DFT results

Formula  Space group  Theory  Calculated Eg [eV]
WTaCSe2  P3m1, No. 156  HISS  0.0